Formula, Symmetry, Case, Functional, Remark, Result
tetragonal YTiGe, No. 139, "neutral Ge vacancy, 30-atom cell", PBEsol+DMFT, -, largest lasting moment of a d shell in the paramagnet 0.609 μB; largest instantaneous moment of a d shell 1.736 μB
Ti4CrPd3, P4/mmm, "(110) surface, 4.1 Å film", PBEsol+DMFT, -, largest lasting moment of a d shell in the paramagnet 0.702 μB; largest instantaneous moment of a d shell 2.103 μB; mass enhancement of the quasiparticles 1.569
orthorhombic Mo2VReTe8, No. 44, "neutral Te vacancy (site 2 of 4), 24-atom cell", PBEsol+DMFT, -, largest lasting moment of a d shell in the paramagnet 0.947 μB; largest instantaneous moment of a d shell 2.006 μB
tetragonal NbFeIr2, No. 123, "neutral Fe-on-Nb antisite defect, 32-atom cell", PBEsol+DMFT, -, largest lasting moment of a d shell in the paramagnet 2.567 μB; largest instantaneous moment of a d shell 2.818 μB
tetragonal Li2MnSnSe4, No. 82, -, PBEsol+DMFT, -, largest lasting moment of a d shell in the paramagnet 4.792 μB; largest instantaneous moment of a d shell 4.814 μB
Cr4VTe8, P-3m1, "Ti substituting for Cr (8-fold site), 1 in 8", PBEsol+DMFT, -, largest lasting moment of a d shell in the paramagnet 3.217 μB; largest instantaneous moment of a d shell 3.458 μB
monoclinic WTi3O8, No. 10, "neutral Ti vacancy (site 2 of 2), 24-atom cell", PBEsol+DMFT, -, largest lasting moment of a d shell in the paramagnet 0.013 μB; largest instantaneous moment of a d shell 1.188 μB
tetragonal Pt5NiCu4, No. 123, -, PBEsol+DMFT, -, largest lasting moment of a d shell in the paramagnet 0.438 μB; largest instantaneous moment of a d shell 1.072 μB; mass enhancement of the quasiparticles 1.247
cubic Rh2CuSi, No. 225, "substitutional Zn on the Cu site, 1 in 8", PBEsol+DMFT, -, largest lasting moment of a d shell in the paramagnet 0.034 μB; largest instantaneous moment of a d shell 1.153 μB
ThCr2Si2-type ErFe2Ge2, -, -, PBEsol+DMFT, -, largest lasting moment of a d shell in the paramagnet 0.692 μB; largest instantaneous moment of a d shell 1.860 μB; mass enhancement of the quasiparticles 1.767
cubic TiFe2Ir, No. 216, -, PBEsol+DMFT, -, largest lasting moment of a d shell in the paramagnet 2.585 μB; largest instantaneous moment of a d shell 2.806 μB
monoclinic rhodium(III) bromide, No. 12, "freestanding sheet, 1 layer", PBEsol+DMFT, -, largest lasting moment of a d shell in the paramagnet 0.031 μB; largest instantaneous moment of a d shell 1.130 μB
L10 NiPt, P4/mmm, "Co substituting for Ni, 1 in 16", PBEsol+DMFT, -, largest lasting moment of a d shell in the paramagnet 1.295 μB; largest instantaneous moment of a d shell 1.800 μB
tetragonal LaCo2BP, No. 107, "neutral B-on-P antisite defect, 25-atom cell", PBEsol+DMFT, -, largest lasting moment of a d shell in the paramagnet 0.135 μB; largest instantaneous moment of a d shell 1.414 μB
orthorhombic K2VCl3F (010) surface, No. 71, 12.2 Å film, PBEsol+DMFT, not the ground state, largest lasting moment of a d shell in the paramagnet 2.969 μB; largest instantaneous moment of a d shell 3.021 μB
RhPt4, R-3m, -, PBEsol+DMFT, -, largest lasting moment of a d shell in the paramagnet 0.275 μB; largest instantaneous moment of a d shell 1.314 μB; mass enhancement of the quasiparticles 1.090
Mo3Co, Pm-3n, -, PBEsol+DMFT, -, largest lasting moment of a d shell in the paramagnet 0.538 μB; largest instantaneous moment of a d shell 1.768 μB; mass enhancement of the quasiparticles 1.441
NiTa2O6, P42/mnm, "As substituting for Ni, 1 in 4", PBEsol+DMFT, -, largest lasting moment of a d shell in the paramagnet 1.878 μB; largest instantaneous moment of a d shell 1.918 μB
cubic FeIr3, No. 221, -, PBEsol+DMFT, -, largest lasting moment of a d shell in the paramagnet 1.147 μB; largest instantaneous moment of a d shell 2.167 μB
RbCrSe2, R-3m, -, PBEsol+DMFT, -, largest lasting moment of a d shell in the paramagnet 3.277 μB; largest instantaneous moment of a d shell 3.467 μB
orthorhombic BaRu2Sb2, No. 69, -, PBEsol+DMFT, -, largest lasting moment of a d shell in the paramagnet 0.041 μB; largest instantaneous moment of a d shell 1.446 μB; mass enhancement of the quasiparticles 1.121
CaFeIrP2, I-4m2, "neutral P-on-Fe antisite, 25-atom cell", PBEsol+DMFT, -, largest lasting moment of a d shell in the paramagnet 0.338 μB; largest instantaneous moment of a d shell 1.685 μB
trigonal Ni2Al2Se5, No. 164, -, PBEsol+DMFT, not the ground state, largest lasting moment of a d shell in the paramagnet 0.284 μB; largest instantaneous moment of a d shell 1.085 μB; mass enhancement of the quasiparticles 1.603
MnS2, R-3m, "sheet, 2 layers", PBEsol+DMFT, -, largest lasting moment of a d shell in the paramagnet 2.948 μB; largest instantaneous moment of a d shell 3.214 μB
trigonal Ta3Nb2V2N7, No. 156, "substitutional Sn on the Nb site (site 1 of 2), 25% Sn", PBEsol+DMFT, -, largest lasting moment of a d shell in the paramagnet 0.303 μB; largest instantaneous moment of a d shell 1.690 μB
tetragonal LaMn2BSi2, No. 123, "substitutional Al on the Si site, 1 in 8", PBEsol+DMFT, -, largest lasting moment of a d shell in the paramagnet 0.754 μB; largest instantaneous moment of a d shell 2.002 μB
orthorhombic CaCu2O3 (100) surface, No. 59, 6.1 Å film, PBEsol+DMFT, -, largest lasting moment of a d shell in the paramagnet 0.856 μB; largest instantaneous moment of a d shell 0.949 μB
monoclinic HfNb2TiO8, No. 6, "substitutional F on the O site (site 4 of 8), 1 in 16", PBEsol+DMFT, -, largest lasting moment of a d shell in the paramagnet 0.196 μB; largest instantaneous moment of a d shell 1.460 μB
monoclinic Zr4Rh3Co, No. 6, -, PBEsol+DMFT, -, largest lasting moment of a d shell in the paramagnet 0.125 μB; largest instantaneous moment of a d shell 1.436 μB; mass enhancement of the quasiparticles 1.077
orthorhombic CoTeI, No. 59, -, PBEsol+DMFT, -, largest lasting moment of a d shell in the paramagnet 0.200 μB; largest instantaneous moment of a d shell 1.357 μB; mass enhancement of the quasiparticles 1.536
eta-Fe5Si3, -, "substitutional Be on the Si site, 1 in 12", PBEsol+DMFT, -, largest lasting moment of a d shell in the paramagnet 1.410 μB; largest instantaneous moment of a d shell 2.167 μB
hexagonal InGaS3, No. 169, "substitutional vanadium on the Ga site, 1 in 6", PBEsol+DMFT, -, largest lasting moment of a d shell in the paramagnet 2.001 μB; largest instantaneous moment of a d shell 2.326 μB